At the BEEF-vdW level, the LaRh2NiGa4 (10-10) surface in R-3m, #166 (6.0 Å film) (remark: doubtful: it includes the strain energy of another functional's geometry) shows a surface energy of 1.37 J/m².
At the r²SCAN level, the neutral Vac_Te defect (site 4 of 4) in Zr3SnTe8 in P63mc, #186 (24-atom cell) shows a density of states within about 0.4 eV of the Fermi level of 0.318 states/eV per atom.
According to r²SCAN, the As_Te defect (next to 1 Cd and 3 Hg) in Cd3Hg2SeTe4 in R3m, #160 (1 in 16) has a substitution energy of 1.02 eV.
According to PBEsol, the (001) surface of Au6AgIn3 in P21/m (10.1 Å film) has a density of states within about 0.2 eV of the Fermi level of 0.291 states/eV per atom.
According to PBEsol, Y3Al3In2N8 in P2/m, #10 has a density of 5.936 g/cm³, a mean distance to the nearest neighbour of 2.109 Å, a lattice constant a of 5.598 Å, a lattice constant b of 3.230 Å, a lattice constant c of 10.77 Å and a β of the conventional cell of 98.14 °.
According to r²SCAN+SOC, the (10-10) surface of Ti3Mo3Al2 in R32 (8.1 Å film) has a work function of 3.96 eV.
At the r²SCAN+rVV10 level, ordered SiSe0.75S0.25 in P1, #1 shows a density of 3.317 g/cm³, a mean distance to the nearest neighbour of 2.246 Å, a lattice constant a of 5.252 Å, a lattice constant b of 5.253 Å, a lattice constant c of 7.194 Å and a mean distance from Se to its 2 nearest neighbours of 2.297 Å.
According to PBEsol, the H_O defect (4-fold site) in M-yttrium niobate (1 in 16) has a substitution energy of 5.31 eV.
According to PBEsol, the neutral Vac_Sc defect in K2Sc2Bi2Se in I4/mmm, #139 (35-atom cell) (remark: doubtful: the cell, or its vacuum, may be too small for this result) has a density of states within about 0.4 eV of the Fermi level of 0.325 states/eV per atom.
According to r²SCAN, Sn substituting for Sb in MgPd2Sb in Fm-3m (1 in 8) has a substitution energy of -0.30 eV.
At the optB88-vdW level, the KAuBr3 (100) surface in C2/m, #12 (10.8 Å film) (remark: doubtful: it includes the strain energy of another functional's geometry) shows a surface energy of 0.28 J/m².
At the DD-r²SCANH level, the neutral Vac_Se defect (next to 3 Ba, 1 Ca and 2 Sr) in Ba2SrCaSe4 in P2/m, #10 (32-atom cell) (remark: doubtful) shows a net spin moment of the cell of 0.000 μB.